Simulation summary

formula; space group; system; functional; remark; calculated band gap [eV]; observed
Sc2BiSbSe4Te2; -; sheet, +2% biaxial strain in its plane; HSE; -; 1.7; -
ordered Hf0.25Zr0.75Si; Pm; at the lattice parameters of HfTi3Si4; rev-vdW-DF2; -; 0.0; -
SnGeSi4O12; C2; (001) in-plane biaxial strain of -2.4%; HSE06@PBE; -; 5.6; -
Ni2CoFe3; C2/m; +2% uniaxial deformation along [001]; GGA-PBEsol; -; 0.0; -
Zr2HfSr3O9; P4/mmm; uniaxial ε_[001] = +2%, ε⊥ = 0; rev-vdW-DF2; -; 3.3; -
Mo4SSeTe6; P3m1; -; HSE06@PBE; doubtful: the step to a band edge, which was taken from another method's bands, may not hold here; 0.6; -
SiO2; Fd-3m; +1% biaxial strain in the (111) plane; PBE0@PBE; -; 7.9; unstrained SiO2 (quartz, P3121): band gap 9.0 eV (approximate)
HfGeO4; Cmmm; -; GW (G₀W₀@PBE); -; 3.1; -